Computed values

We ran DFT-HSE06 on tetragonal scandium cadmium nitride Sc25Cd2N27 (I4/mmm, tetragonal) (pair arrangement: intermediate) (remark: doubtful: it includes the strain energy of another functional's geometry) and found that its pair interaction energy (negative = attractive) is 0.024 eV.
When a neutral platinum antisite on the silicon site (PtSi) (next to 3 Ir, 1 Pt and 5 Zr) in orthorhombic zirconium iridium platinum silicide Zr2IrPtSi2 (Pmn21, orthorhombic) (24 atoms per supercell) is calculated with DFT-r2SCAN, the density of electronic states g(E) within roughly 0.4 eV on either side of the Fermi level is 0.495 states/eV per atom.
We ran DFT-HSE06 on monoclinic Pd-Au-Ag compound Pd6Au2Ag (C2/m, monoclinic) and found that its calculated bandgap is 0.00 eV.
We ran DFT-PBEsol on the (010) monoclinic silver tin manganese telluride AgSnMnTe3 surface (P21/m, monoclinic) (slab thickness = 8.1 Å) and found that its mean nearest-neighbour (NN) spacing is 2.699 Å, its height difference between the highest and lowest nuclei in the film is 6.662 Å and its minimum interatomic distance is 2.576 Å.
When the (100) surface of BeZn3Se4 (I-42m) (11.0 Å film) is calculated with DFT-HSE06, the electron affinity is 4.67 eV.
When the (11-20) surface of VFe4AlSi2 (R-3m) (5.9 Å film) is calculated with DFT-PBEsol, the surface formation energy is 2.84 J/m^2.
When the (11-20) surface of Y3AuZn2 (P-3m1) (5.0 Å film) is calculated with DFT-PBEsol, the workfunction is 3.43 eV.
When a (10-11) film of Fe3SnGe (about 8 Å thick (on the ordered crystal's own axes)) is calculated with DFT-PBEsol, the workfunction is 4.59 eV.
We ran SOGGA on orthorhombic calcium tin zinc oxide CaSnZn2O4 (Pmm2, orthorhombic) and found that its average volume per atom is 15.8 A^3/atom.
When niobium-site ruthenium (RuNb) in WC-type NbN (1 of 18 replaced) is calculated with DFT-PBEsol, the energy of substitution is 3.72 eV.
We ran DFT-r2SCAN on indium-site gallium (GaIn) (7-fold site) in rhombohedral Pt-In compound Pt3In4 (R-3m, rhombohedral) (1 of 16 replaced) and found that its density of electronic states g(E) within roughly 0.4 eV on either side of the Fermi level is 0.389 states/eV per atom.
We ran DFT-r2SCAN on Cd substituting for Mg in MgLaNi4 (F-43m) (1 in 4) and found that its cell length a is 7.088 Å, its mean dopant–neighbour distance over the 16 closest atoms is 2.983 Å and its ΔV_atom/V_atom is 0.565 %.
We ran WC on the (001) triclinic Sc-Pd-Au compound ScPd4Au5 surface (P-1, triclinic) (slab thickness = 6.1 Å) (remark: doubtful: it includes the strain energy of another functional's geometry) and found that its surface formation energy is 1.62 J/m^2.
When the (11-20) rhombohedral magnesium tin arsenide MgSn2As2 surface (R-3m, rhombohedral) (slab thickness = 8.1 Å) is calculated with DFT-HSE06 (remark: doubtful: this k-mesh is coarse for a metal), the electron affinity is 4.40 eV.
When a (001) film of NiPt (about 8 Å thick, with Ru for the outermost Ni) is calculated with DFT-r2SCAN (remark: doubtful), the density of electronic states g(E) within roughly 0.2 eV on either side of the Fermi level is 0.862 states/eV per atom.
When cadmium-site ruthenium (RuCd) in zinc blende CdTe (F-43m, cubic) (1 of 16 replaced) is calculated with DFT-r2SCAN, the total spin moment per cell is 2 μB and the largest single-site spin moment (m_max) is 1.513 μB.